Q: What does GGA-PBEsol give for AgCu3Ni2Sn2 [R-3m]?
A: The density of states within about 0.2 eV of the Fermi level is 0.362 states/eV per atom.

Task: estimate the DFT-LDA result for the AlTi3Zn (010) surface [Cmcm] (thickness t = 10.3 Å).
Answer: density of states within about 0.2 eV of the Fermi level 1.610 states/eV per atom

Task: estimate the HISS result for the AgGaZn2 (110) surface [P4/mmm] (thickness t = 4.8 Å).
Answer: density of states within about 0.2 eV of the Fermi level 0.218 states/eV per atom

Task: estimate the r²SCAN result for a (010) thin film of AgAu4Sn (roughly 13 angstroms thick, using the ordered phase's crystallographic axes, outermost gold atoms replaced by cobalt).
Answer: density of states within about 0.2 eV of the Fermi level 0.363 states/eV per atom, spin polarisation near the Fermi level -13.73 % and largest spin moment on one atom 1.966 μB

Q: What does GGA-PBEsol give for the Ca5SrZn4 (110) surface [P4/mmm] (thickness t = 7.8 Å)?
A: The density of states within about 0.2 eV of the Fermi level is 0.906 states/eV per atom.

Task: estimate the HSE result for the Au5Cu4Mg (110) surface [P4/mmm] (thickness t = 9.0 Å) (remark: doubtful).
Answer: density of states within about 0.2 eV of the Fermi level 0.180 states/eV per atom

Task: estimate the r²SCAN result for TaMo3 [C2/m].
Answer: density of states within about 0.2 eV of the Fermi level 0.431 states/eV per atom

Q: What does r²SCAN give for MoNbW4 [Amm2]?
A: The density of states within about 0.2 eV of the Fermi level is 0.400 states/eV per atom.

Task: estimate the TM result for the MgSr5 (10-10) surface [P-62m] (thickness t = 6.1 Å) (remark: doubtful).
Answer: density of states within about 0.2 eV of the Fermi level 1.437 states/eV per atom

Q: What does v2-sregTM give for the HfNb5Ta4 (101) surface [P4/mmm] (thickness t = 12.9 Å)?
A: The density of states within about 0.2 eV of the Fermi level is 1.201 states/eV per atom.

Task: estimate the vdW-DF-C09 result for the Fe2NiPt3 (110) surface [P4/mmm] (thickness t = 7.6 Å).
Answer: density of states within about 0.2 eV of the Fermi level 1.281 states/eV per atom, spin polarisation near the Fermi level -56.05 % and largest spin moment on one atom 3.224 μB

Q: What does GGA-PBEsol give for the (001) surface of Ni6Cu5Al [Immm] (5.3 Å film)?
A: The density of states within about 0.2 eV of the Fermi level is 1.175 states/eV per atom.

Task: estimate the WC result for MgNbPt2 [P4/mmm].
Answer: density of states within about 0.2 eV of the Fermi level 0.399 states/eV per atom

Q: What does r²SCAN give for Co2Rh [P4/nmm]?
A: The density of states within about 0.2 eV of the Fermi level is 1.086 states/eV per atom, the spin polarisation near the Fermi level is -40.61 % and the largest spin moment on one atom is 2.000 μB.

Task: estimate the DFT-LDA result for the CGe3Si3Sn (11-20) surface [R3m] (thickness t = 7.6 Å).
Answer: density of states within about 0.2 eV of the Fermi level 0.217 states/eV per atom

Q: What does HSE give for the Au5Ga2Zn2 (100) surface [C2/m] (thickness t = 13.8 Å)?
A: The density of states within about 0.2 eV of the Fermi level is 0.269 states/eV per atom.

Q: What does HSEsol give for CuLa2NiPd [P21/m]?
A: The density of states within about 0.2 eV of the Fermi level is 0.521 states/eV per atom.

Task: estimate the HSE result for the Ni2Si3Ti (101) surface [I4/mmm] (thickness t = 11.0 Å).
Answer: density of states within about 0.2 eV of the Fermi level 0.277 states/eV per atom

Task: estimate the DFT-LDA result for RhZn4Zr5 [P4/mmm].
Answer: density of states within about 0.2 eV of the Fermi level 0.525 states/eV per atom

Q: What does HSE12s give for the CuNi2Ti (100) surface [Pmmn] (thickness t = 6.3 Å)?
A: The density of states within about 0.2 eV of the Fermi level is 0.298 states/eV per atom.

Q: What does rVV10 give for the CuSc3 (010) surface [Immm] (thickness t = 9.5 Å)?
A: The density of states within about 0.2 eV of the Fermi level is 1.913 states/eV per atom.

Q: What does HSE give for the GaNSr (110) surface [P4/nmm] (thickness t = 10.7 Å)?
A: The density of states within about 0.2 eV of the Fermi level is 0.151 states/eV per atom.

Task: estimate the LDA (VWN) result for the (110) surface of RhPtCu4 [P4/mmm] (7.7 Å film).
Answer: density of states within about 0.2 eV of the Fermi level 0.925 states/eV per atom

Q: What does vdW-DF-cx give for a (010) film of Pd8AgZn2 (about 10 Å thick (on the ordered crystal's own axes), with Au for the outermost Pd) (remark: doubtful)?
A: The density of states within about 0.2 eV of the Fermi level is 0.672 states/eV per atom.

Task: estimate the r2SCAN+rVV10 result for the B2NiRh3 (100) surface [C2/m] (thickness t = 16.4 Å).
Answer: density of states within about 0.2 eV of the Fermi level 0.720 states/eV per atom

Q: What does GGA-PBEsol give for the (001) surface of SrMg2Pt [Cmcm] (8.1 Å film)?
A: The density of states within about 0.2 eV of the Fermi level is 0.585 states/eV per atom.

Q: What does r²SCAN give for the (010) surface of YNb2O6 [C2/m] (7.6 Å film)?
A: The density of states within about 0.2 eV of the Fermi level is 0.193 states/eV per atom.

Task: estimate the DFT-LDA result for the (0001) surface of Fe3Ni [R-3m] (5.7 Å film).
Answer: density of states within about 0.2 eV of the Fermi level 1.155 states/eV per atom, spin polarisation near the Fermi level -61.05 % and largest spin moment on one atom 3.029 μB

Q: What does r2SCAN+SOC give for the Nb3Pd2 (101) surface [I4/mmm] (thickness t = 8.3 Å)?
A: The density of states within about 0.2 eV of the Fermi level is 0.981 states/eV per atom.

Q: What does r²SCAN give for B2CHoRh2 [I4/mmm] (remark: not the ground state)?
A: The density of states within about 0.2 eV of the Fermi level is 0.900 states/eV per atom, the spin polarisation near the Fermi level is -65.84 % and the largest spin moment on one atom is 3.859 μB.

Q: What does HSE give for a (101) thin film of RhSn2 (≈11 Å thick, Sn → Ga substitution at the outermost Sn sites)?
A: The density of states within about 0.2 eV of the Fermi level is 0.421 states/eV per atom.

Q: What does r²SCAN give for the FeRu2V5 (100) surface [I4/mmm] (thickness t = 8.3 Å)?
A: The density of states within about 0.2 eV of the Fermi level is 0.967 states/eV per atom.